DFT results

Within hybrid DFT (HSE06), Pt3Si (C2/m) is found to have a formation energy of -0.7 eV/atom. When Pt3Si (phase not stated) is measured, the formation enthalpy is -210.9 kJ/mol, or -0.5464 eV/atom.
HgCdSSe (P63mc) was studied in DFT (r2SCAN), where its formation energy equals -0.5 eV/atom.
NbPd2 (I4/mmm) was studied in rMS-RPBEl, where its formation energy equals -0.4 eV/atom.
Ca2AsP3N8 (P1) was studied in DFT (PBEsol), where its formation energy equals -0.7 eV/atom.
HfPdGeSi (Pmn21) was studied in vdW-DF-cx (remark: doubtful: it includes the strain energy of another functional's geometry), where its formation energy equals -0.5 eV/atom.
Within RPA@r2SCAN, Hf2CuRh (P4/mmm) is found to have a formation energy of -0.5 eV/atom.
TlYTe2 (R3m) was studied in DFT (PBEsol), where its formation energy equals -1.0 eV/atom.
Within DFT (LDA), In3Ga2Al2Sb7 (I-4m2) is found to have a formation energy of -0.1 eV/atom.
Within DFT (PBEsol), Zr2TiC3 (I4/mmm) is found to have a formation energy of -0.9 eV/atom.
SrCaI3Br (C2/m) was studied in DFT (r2SCAN) (remark: doubtful: it includes the strain energy of another functional's geometry), where its formation energy equals -2.2 eV/atom.
Within DFT (PBEsol), Mg3La3Sc3CdIn2 (Imm2) is found to have a formation energy of -0.3 eV/atom.
CsK3H3Br (Pmmm) was studied in PET-MAD-S 1.6 (machine-learned potential), where its formation energy equals -0.7 eV/atom.
Within HSE06+D3(BJ), Ti3TeSe5 (P31m) is found to have a formation energy of -1.2 eV/atom.
Within DFT (r2SCAN), Ti2RuMoN4 (P-6m2) is found to have a formation energy of -0.8 eV/atom.
Within PET-OMat-S (machine-learned potential), NaScTe2 (R-3m) is found to have a formation energy of -1.2 eV/atom.
BaPt2Cu4 (I4/mmm) was studied in vdW-DF-cx, where its formation energy equals -0.2 eV/atom.